Calculated properties

compound, symmetry, method, result
Cu6CrO8, Fm-3m, r2SCAN+U, "strongest infrared line 448 cm⁻¹; strength of the strongest infrared line 3916 km/mol per formula unit; strength per volume of all the infrared lines 41.53 km/mol per Å³; share of the strongest infrared line in the strength of all 51 %; highest vibration at Γ, without the longitudinal shift 631 cm⁻¹"
Sn₂Se₃, P3̄m1, rev-vdW-DF2, volume 26.4 Å³/atom